Formula & Symmetry & System & Method & Remark & Result \\
\hline
tetragonal Fr₂WOCl₅ & I4mm, no. 107 & (001) in-plane biaxial strain of +1% & HSE06 & - & mean atomic volume 33 Å³/atom \\
rhombohedral PdNiO₂ & R3̄m, no. 166 & (0001) in-plane biaxial strain of +1% & HSE06 & - & mean atomic volume 11 Å³/atom \\
tetragonal KAgH₂F₄ & I422, no. 97 & - & vdW-DF2 & without LO-TO splitting & highest optical phonon frequency at Γ 1302 cm⁻¹ \\
tetragonal Cs₂SnCl₄IBr & I4mm, no. 107 & - & r2SCAN & - & mean atomic volume 35 Å³/atom \\
trigonal LaPtBiO₆ & P312, no. 149 & - & PBEsol & without LO-TO splitting & highest optical phonon frequency at Γ 641 cm⁻¹ \\
trigonal CsPbBiCl₆ & P312, no. 149 & - & HSE06 & - & computed band gap 4.5 eV \\
hexagonal FrScTe₂ & P6₃/mmc, no. 194 & - & r2SCAN+D3(BJ) & - & effective mass of electrons 0.57 m₀ \\
RuAg & P3m1 & - & SevenNet-l3i5 (machine-learned potential) & - & mean atomic volume 16 Å³/atom \\
In4GaP2Sb3 & R3m & - & LDA & - & E_form -0.1 eV/atom \\
rhombohedral IGZO & R3m, no. 160 & shear strain of +1.5% between the [0001] and [112̄0] directions & PBEsol & - & E_strain 0.492 meV atom⁻¹; shear stress σs 0.902 GPa \\
rhombohedral aluminum monotelluride & R3m, no. 160 & - & r2SCANh & - & computed minimum direct band gap 2.683 eV \\
tetragonal BeHgGeTe₄ & I4̄, no. 82 & - & HISS & - & lowest optical-branch frequency at the BZ center (negative for an imaginary mode) 48.88 cm⁻¹ \\